Calculated properties

formula & symmetry & case & method & result \\
\hline
pseudobrookite-type TiSc₂O₅ & - & biaxially strained by +1.6% in the (001) plane & DFT-r2SCAN & hole eff. mass (directional harmonic avg.) 1.465 mₑ; strain energy per atom 6.623 meV atom⁻¹; mean biaxial stress (tension positive) 5.452 GPa \\
BiZrLu & #129 & - & PET-OMat-S (machine-learned potential) & VRH shear modulus G 22.95 GPa; E_VRH 61.44 GPa; elastic modulus C11 72.33 GPa; elastic modulus C12 53.51 GPa; elastic modulus C13 49.38 GPa; elastic modulus C33 144.2 GPa \\